Simulation summary

## InGaZnO4 in the amorphous phase, O atom (bonded to 1 Ga and 2 Zn at 1.80 to 1.95 Å), pristine, quenched model 2
DFT-r2SCAN results
remark: such values missed their lab check; a learned potential made the glass
C_Q (e²qQ/h) of ¹⁷O: 5.00 MHz
electric field gradient asymmetry parameter: 0.41